| compound | symmetry | system | method | energy relative to the unstrained cell [meV/atom] | mean in-plane stress, positive in tension [GPa] |
|---|---|---|---|---|---|
| Al2PtMo | P4/mmm | -2% (001) biaxial strain | PET-MAD-S 1.6 (machine-learned potential) | 11.77 | -7.065 |